According to r2SCAN, tetragonal intermetallic KHgIn3 (I4mm, tetragonal) has a lightness in the CIE L*a*b* color space of 83, a color coordinate a* of -4, a colour coordinate b* of 7 and a C* of 8.
At the r2SCAN level, cubic intermetallic V6FeAl (Pm-3, cubic) shows a lightness in the CIE L*a*b* color space of 84, a color coordinate a* of 1, a colour coordinate b* of 4 and a C* of 4.
At the r2SCAN level, orthorhombic intermetallic ScZrNiRu (Pmmm, orthorhombic) shows a lightness in the CIE L*a*b* color space of 73, a color coordinate a* of 3, a colour coordinate b* of -1 and a C* of 3.
According to r2SCAN, tetragonal intermetallic TaV2Ga (P4/mmm, tetragonal) has a lightness in the CIE L*a*b* color space of 79, a color coordinate a* of -2, a colour coordinate b* of 5 and a C* of 5.
At the r2SCAN level, tetragonal strontium platinum tin germanide (SrPtSn2Ge) (I4mm, tetragonal) shows a lightness in the CIE L*a*b* color space of 79, a color coordinate a* of 1, a colour coordinate b* of -3 and a C* of 3.
At the r2SCAN level, orthorhombic intermetallic Sr2Cu3Ga (Fmmm, orthorhombic) shows a lightness in the CIE L*a*b* color space of 83, a color coordinate a* of 0.00, a colour coordinate b* of 8 and a C* of 8.
At the r2SCAN level, tetragonal intermetallic Ca8In (I4/mmm, tetragonal) shows a lightness in the CIE L*a*b* color space of 86, a color coordinate a* of -3, a colour coordinate b* of 14 and a C* of 14.
At the r2SCAN level, monoclinic iridium germanide (Ir3Ge4) (C2/m, monoclinic) shows a lightness in the CIE L*a*b* color space of 73, a color coordinate a* of -2, a colour coordinate b* of 0.00 and a C* of 2.
According to r2SCAN, CaY4Pd15 (P4/mmm) has a lightness in the CIE L*a*b* color space of 75, a color coordinate a* of -2, a colour coordinate b* of -8 and a C* of 9.
According to r2SCAN, Pt4Cu5Al (P-1) has a lightness in the CIE L*a*b* color space of 82, a color coordinate a* of -1, a colour coordinate b* of 3 and a C* of 3.
According to r2SCAN, IrAgZn2 (Fm-3m) has a lightness in the CIE L*a*b* color space of 83, a color coordinate a* of -1, a colour coordinate b* of 9 and a C* of 9.
According to r2SCAN, tetragonal intermetallic FeRh4CuIn2 (P4/mmm, tetragonal) has a lightness in the CIE L*a*b* color space of 81, a color coordinate a* of 0.00, a colour coordinate b* of 2 and a C* of 2.